Computed values

Q: What does a learned potential, on a structure that it relaxed and DFT didn't give for FeGa (space group P4/mmm) (partner: Fe(110), face: (1 0 1))?
A: The adhesion work with the iron (110) surface predicted by a machine-learned interatomic potential on its own optimized geometry, without DFT optimization is 3.94 J/m², the ratio of work of adhesion to work of cohesion for the interface with Fe(110) (relaxed and evaluated with a machine-learning interatomic potential, without DFT relaxation) is 0.70 and the MLIP interfacial energy with Fe(110) (MLIP-relaxed geometry, no DFT relaxation) is 0.11 J/m².

Q: What does HSE06 hybrid DFT give for Cd2Si2AsP3 (space group C2, no. 5)?
A: The ΔHf is -0.25 eV atom⁻¹.

Task: estimate the r²SCAN+rVV10 result for stannite Cu2HgGeS4 (space group I-42m).
Answer: ρ 5.59 g cm⁻³, energy relative to competing phases -1 meV/atom and energy of cohesion 3.54 eV atom⁻¹
Experimentally, it has a density of 5.5339 g/cm³ (tetragonal, low-temperature modification, X-ray density).

Task: estimate the r²SCAN+rVV10 result for the La2SbTe3(111) surface (space group P-4m2, no. 115).
Answer: WF 4.16 eV

Task: estimate the r2SCAN meta-GGA result for Pt5GaP (space group P4/mmm, no. 123).
Answer: ρ 16.94 g cm⁻³, energy relative to competing phases -15 meV/atom, energy of cohesion 5.44 eV atom⁻¹ and electronic density of states at the Fermi level N(EF) 0.14 per eV per atom

Task: estimate the r2SCAN meta-GGA result for LaMgAg4 (space group Cmmm, no. 65).
Answer: volume 21.6 Å³/atom

Task: estimate the r²SCAN+rVV10 result for the (10-12) surface of WB4 (space group P63/mmc).
Answer: γ_surf 3.72 J/m²

Task: estimate the r2SCAN meta-GGA result for the T′-La2PdO4(103) surface (space group I4/mmm, no. 139) (remark: on (103), next to O and Pd).
Answer: adsorption energy ΔE_ads of H2 dissociated into neighboring fragments, calculated with r2SCAN -2.73 eV

Q: What does r2SCAN meta-GGA give for Li2ZnF4 (space group P4_122, no. 91)?
A: The ρ is 3.59 g cm⁻³, the energy relative to competing phases is 7 meV/atom and the energy of cohesion is 4.08 eV atom⁻¹.

Q: What does r2SCAN meta-GGA give for BiGaTe2 (space group R3m, no. 160)?
A: The ΔHf is -0.16 eV atom⁻¹.

Task: estimate the r2SCAN meta-GGA result for Pd3Cu3Ga2 (space group Pmmm, no. 47).
Answer: computed VBM–CBM gap 0.00 eV

Q: What does HSEsol give for Sc7In8AlSe16 (space group C2/m)?
A: The volume is 24.5 Å³/atom.